crystal; space group; functional; remark; net magnetization [μB/atom]
Na2Li9MgGeV11O36; P1, no. 1; r2SCAN; -; 0.00
ErMn2Si2; I4/mmm, no. 139; r2SCAN; 4f moments left out; 0.00
RhAuSn3; P3m1, no. 156; r2SCAN; -; 0.00
indium(I) selenide; R-3m, no. 166; r²SCAN+rVV10; -; 0.00
Mg2MnGeO6; R3, no. 146; r²SCAN+U; -; 0.30
LiNb6N3S6; P-31m, no. 162; r2SCAN; -; 0.00
ScHf3N4; Cmmm; r2SCAN; -; 0.00
dipotassium sulfide; Pnma, no. 62; r²SCAN+rVV10; -; 0.00
Ca7Cu8NiO16; Amm2; r²SCAN+U; -; 0.00
chalcopyrite copper gallium selenide; -; r2SCAN; -; 0.00
Al7Ta16NbO48; Fmm2; r2SCAN; the magnetic order is undecided; 0.00
Pt3AsSe5; P31m, no. 157; r2SCAN; -; 0.00
K3AuO2; C2/c, no. 15; r2SCAN; -; 0.00
HfBi; P4/nmm, no. 129; optB86b-vdW; -; 0.00
Mg8Hg23RhSe32; P-42m, no. 111; r²SCAN+rVV10; -; 0.00
K2CaSnSe4; I-42m, no. 121; r²SCAN+rVV10; -; 0.00
YGaN2; Pna21; HSEsol; -; 0.00
Y2Al2Si2As; R-3m, no. 166; r²SCAN+rVV10; -; 0.00
BiTi11Ge11TaO48; Amm2, no. 38; HSE06; -; 0.00
Bi2CdO4; P21/c, no. 14; r²SCAN+rVV10; -; 0.00
BaDyAgSe3; Cmcm, no. 63; r2SCAN; 4f moments left out; 0.00
Ti2NbAu2B4; P-3; r2SCAN; -; 0.00
La7Ti8Sb8O45(BO3); P3, no. 143; r2SCAN; -; 0.00
ScMgNi4; F-43m, no. 216; r2SCAN; -; 0.00
MgZnO2; Pmmn, no. 59; r²SCAN+rVV10; -; 0.00
Sc4Ti3WN8; R-3m, no. 166; r2SCAN; -; 0.00
BaMn3O4; Cccm; r2SCAN; -; 0.00
La7Rh6; P63/m, no. 176; r2SCAN; -; 0.00
Ag15Ge2P15N32; I-4, no. 82; HSE06; -; 0.00
Al3SbTe3; Cm, no. 8; r²SCAN+rVV10; -; 0.00
MgZnSiO4; Imma, no. 74; r2SCAN; -; 0.00
LiBiS2; R-3m; r²SCAN+rVV10; -; 0.00